First-principles data

With PBE, we obtain for rhombohedral CoCrO₃ (space group R3c) a mass per unit volume of 5.71 g cm⁻³, an energy relative to the most stable decomposition products of 28 meV atom⁻¹ and an energy of cohesion of 5.19 eV atom⁻¹.
Calculations on Cs2PtP2 (space group Cmcm) with r2SCAN yield a mass per unit volume of 5.37 g cm⁻³ and an energy of cohesion of 3.45 eV atom⁻¹.
With r2SCAN+rVV10, we obtain for orthorhombic SrAuCl (space group Pnma) a mass per unit volume of 6.69 g cm⁻³, an energy relative to the most stable decomposition products of 189 meV atom⁻¹ and an energy of cohesion of 4.01 eV atom⁻¹.
With PBE, we obtain for orthorhombic Ca₂LuRh₂ (space group Immm) a mass per unit volume of 6.43 g cm⁻³, an energy relative to the most stable decomposition products of 69 meV atom⁻¹, an energy of cohesion of 4.39 eV atom⁻¹ and a N(E_F) of 0.45 per eV per atom.